Computed values

Crystal, Space group, expt., Theory, Result
Cs2CoSe2, Ibam, -, r2SCAN+rVV10, site magnetic moment (max.) 2.31 Bohr magnetons; saturation magnetisation μ_0M_s 0.00 T; energy by which FM order is favored over the best competing order -98 meV per magnetic atom
Ba₂Zr₃Ti₂O₉ (barium zirconium titanium oxide), P4/mmm, -, r2SCAN, site magnetic moment (max.) 0.52 Bohr magnetons; saturation magnetisation μ_0M_s 0.00 T; absolute value of the spin polarization at EF 0.0 %
rutile chromium(IV) oxide, P4₂/mnm, "saturation magnetisation 0.616 T (tetragonal, powder, acicular recording particles)", HSE06, site magnetic moment (max.) 1.81 Bohr magnetons; saturation magnetisation μ_0M_s 0.84 T; energy by which FM order is favored over the best competing order 66 meV per magnetic atom
MnHfF₆ (manganese hafnium fluoride), Pmn2₁, -, r2SCAN+U, site magnetic moment (max.) 4.28 Bohr magnetons; saturation magnetisation μ_0M_s 0.00 T; energy by which FM order is favored over the best competing order -4 meV per magnetic atom
Rb₂CuMnCl₆ (rubidium copper manganese chloride), P4₂/mnm, -, PBE, site magnetic moment (max.) 3.69 Bohr magnetons; saturation magnetisation μ_0M_s 0.18 T; energy by which FM order is favored over the best competing order 5.9 meV per magnetic atom
MnInGaS₄ (manganese indium gallium sulfide), P3m1, -, r2SCAN, site magnetic moment (max.) 3.96 Bohr magnetons; saturation magnetisation μ_0M_s 0.00 T; absolute value of the spin polarization at EF 0.0 %; energy by which FM order is favored over the best competing order -115 meV per magnetic atom
Mn₃Ir₄ intermetallic, Immm, -, r2SCAN, site magnetic moment (max.) 3.47 Bohr magnetons; saturation magnetisation μ_0M_s 0.00 T; absolute value of the spin polarization at EF 0.0 %; energy by which FM order is favored over the best competing order -284 meV per magnetic atom
lithium hypomanganate, Pmn2₁, -, PBE, site magnetic moment (max.) 1.40 Bohr magnetons; saturation magnetisation μ_0M_s 0.00 T; energy by which FM order is favored over the best competing order 0.0 meV per magnetic atom